Calculated properties

- Na3La2(BO3)3 (Amm2, #38): r2SCAN meta-GGA mean Bader charge (Na) 0.89 e, mean Bader charge (La) 2.22 e, mean Bader charge (B) 2.39 e, mean Bader charge (O) -1.59 e
- La3MgCu3 (Cmcm, #63): r2SCAN meta-GGA mean Bader charge (La) 1.05 e, mean Bader charge (Mg) 0.88 e, mean Bader charge (Cu) -1.35 e
- CdFeNpO6 (P4_2nm, #102): r2SCAN+U mean Bader charge (Cd) 1.41 e, mean Bader charge (Fe) 1.97 e, mean Bader charge (Np) 2.96 e, mean Bader charge (O) -1.06 e
- ordered ScMg0.5Zn1.5 (P-3m1, #164): r2SCAN meta-GGA mean Bader charge (Sc) 1.42 e, mean Bader charge (Mg) 1.54 e, mean Bader charge (Zn) -1.46 e